First-principles data

A V_Mg⁰ center (next to 10 Mg) in SrMg11Ni [P-1, No. 2] (26-atom simulation cell, with respect to the elemental phases) was studied in HSE06 (remark: doubtful: it includes the strain energy of another functional's geometry), where its E_form equals 0.67 eV. Within SCAN+rVV10, a V_In⁰ center (site 1 of 5) in In5Al3As4Sb4 [R3m, No. 160] (64-atom simulation cell, with respect to the elemental phases) (remark: doubtful: it includes the strain energy of another functional's geometry) is found to have an E_form of 3.46 eV. A neutral S vacancy in Zr4P3S [R-3m] (32-atom cell, from the pure elements) was studied in HSE06 (remark: doubtful: it includes the strain energy of another functional's geometry), where its E_form equals 2.95 eV. An As_Sb⁰ center (site 3 of 4) in Ga8AsSb7 [Amm2, No. 38] (32-atom simulation cell, with respect to the elemental phases) was studied in LDA (remark: doubtful: it includes the strain energy of another functional's geometry), where its E_form equals -0.09 eV. A Sc_Ir⁰ center (4-fold site) in Sc2Ir5B2Si [P4/mbm, No. 127] (40-atom simulation cell, with respect to the elemental phases) was studied in LDA (remark: doubtful: it includes the strain energy of another functional's geometry), where its E_form equals 1.30 eV. A V_Mg⁰ center (next to 6 Mg, 4 Pt and 2 Zr) in Mg3ZrPt2 [Pmc2_1, No. 26] (24-atom simulation cell, with respect to the elemental phases) was studied in MACE-MPA-0 (machine-learned potential), where its E_form equals 1.35 eV. Within MS1, a V_Nb⁰ center (site 3 of 5) in TiNb14Al [P4/mmm, No. 123] (32-atom simulation cell, with respect to the elemental phases) (remark: doubtful: it includes the strain energy of another functional's geometry) is found to have an E_form of 3.14 eV. A neutral Cu-on-Si antisite in BaCuSi [P213] (24-atom cell, from the pure elements) was studied in PET-MAD-S 1.6 (machine-learned potential), where its E_form equals 1.07 eV. Within PBEsol, a H_i⁰ center in Cu6CrO8 [Fm-3m, No. 225] (30-atom simulation cell, with respect to the elemental phases) is found to have an E_form of 0.11 eV. A neutral Mg vacancy in MgCu2O4 [Imma] (28-atom cell, from the pure elements) was studied in MACE-MPA-0 (machine-learned potential) (remark: doubtful: it relaxed to a cell whose proportions differ from the given one's by over 8%), where its E_form equals 7.74 eV. Within r2SCAN+SOC, a V_Se⁰ center in Cd4SSeTe2 [P-4m2, No. 115] (32-atom simulation cell, with respect to the elemental phases) (remark: doubtful: it includes the strain energy of another functional's geometry) is found to have an E_form of 2.89 eV. Within r2SCAN, a V_Te⁰ center in LiLuTe2 [P-3m1, No. 164] (36-atom simulation cell, with respect to the elemental phases) is found to have an E_form of 4.31 eV. A neutral O vacancy (next to 1 Cd, 1 Mg and 2 Zn) in MgCdZn4O6 [P3] (36-atom cell, from the pure elements) was studied in LDA (remark: doubtful: it includes the strain energy of another functional's geometry), where its E_form equals 4.03 eV. An O_i⁰ center in Ti3VO8 [Immm, No. 71] (36-atom simulation cell, with respect to the elemental phases) was studied in HSE06 (remark: doubtful: it includes the strain energy of another functional's geometry), where its E_form equals 3.09 eV. Within r2SCAN+SOC, a neutral Ga vacancy in BaPd3Ga2 [P6/mmm] (36-atom cell, from the pure elements) (remark: doubtful: it includes the strain energy of another functional's geometry) is found to have an E_form of 1.66 eV. An Al_i⁰ center in ReO3-type AlF3 (Al-rich limit, 64-atom supercell) was studied in rev-vdW-DF2 (remark: doubtful: it includes the strain energy of another functional's geometry), where its E_form equals 6.67 eV. An Ag_Ca⁰ center in CaAg2 [Imma, No. 74] (Ag-rich limit, 24-atom supercell) was studied in SevenNet-l3i5 (machine-learned potential), where its E_form equals 0.69 eV. A neutral O vacancy (site 3 of 4) in CdTiO3 [Pmc21] (40-atom cell, from the pure elements) was studied in r2SCAN, where its E_form equals 4.80 eV. A V_Cd⁰ center (site 7 of 8) in Cd8S6SeTe [R3m, No. 160] (48-atom simulation cell, with respect to the elemental phases) was studied in PBEsol, where its E_form equals 3.60 eV. Within r2SCAN, a neutral Ni vacancy (4-fold site) in Sr2PtNi3Sb4 [P-4m2] (30-atom cell, from the pure elements) is found to have an E_form of -0.20 eV. A Cu_i⁰ center in Ti4CuGaN2 [P-6m2, No. 187] (32-atom simulation cell, with respect to the elemental phases) was studied in rMS-RPBEl (remark: doubtful: it includes the strain energy of another functional's geometry), where its E_form equals -0.06 eV. Within r2SCAN+rVV10, a V_Ni⁰ center in Mo2CoNi [P4/mmm, No. 123] (32-atom simulation cell, with respect to the elemental phases) is found to have an E_form of 2.51 eV. A Mo_W⁰ center (next to 3 Se and 3 Te) in W3MoSe4Te4 [P-6m2, No. 187] (48-atom simulation cell, with respect to the elemental phases) was studied in mBEEF (remark: doubtful: it includes the strain energy of another functional's geometry), where its E_form equals -0.58 eV. Within r2SCAN, a V_Te⁰ center (site 1 of 3) in Cd8Se5Te3 [P3m1, No. 156] (48-atom simulation cell, with respect to the elemental phases) is found to have an E_form of 2.58 eV. A V_Pt⁰ center in Ti3Pt2PdZn2Al [Amm2, No. 38] (27-atom simulation cell, with respect to the elemental phases) was studied in PET-OMat-S (machine-learned potential), where its E_form equals 3.32 eV. A V_N⁰ center (next to 3 Al and 1 Sc) in ScAlN2 [R3m, No. 160] (32-atom simulation cell, with respect to the elemental phases) was studied in SCAN+rVV10 (remark: doubtful: it includes the strain energy of another functional's geometry), where its E_form equals 4.91 eV. A neutral Cr vacancy in Ca2CrTaO6 [C2/m] (40-atom cell, from the pure elements) was studied in PBEsol (remark: not the ground state), where its E_form equals 5.92 eV. Within r2SCAN, a neutral H interstitial in LuPb2SbO6 [C2/m] (30-atom cell, from the pure elements) (remark: doubtful: the cell's symmetry or starting geometry may have kept it from a lower structure) is found to have an E_form of 2.61 eV. Within revTPSS, a V_Se⁰ center (site 3 of 4) in Sn2PtS2Se4 [P3m1, No. 156] (63-atom simulation cell, with respect to the elemental phases) (remark: doubtful: it includes the strain energy of another functional's geometry) is found to have an E_form of 2.22 eV. A neutral Pd vacancy (site 3 of 3) in Pd5Cu3 [Cmmm] (32-atom cell, Pd-rich) was studied in LDA (remark: doubtful: it includes the strain energy of another functional's geometry), where its E_form equals 2.01 eV. Within PBEsol, a neutral O vacancy (2-fold site) in NaBiHf2O6 [R3] (40-atom cell, from the pure elements) is found to have an E_form of 5.19 eV. A V_Y⁰ center in Mg3Y3Ir2Zn [P31m, No. 157] (27-atom simulation cell, with respect to the elemental phases) was studied in HSE06 (remark: doubtful: it includes the strain energy of another functional's geometry), where its E_form equals 1.59 eV.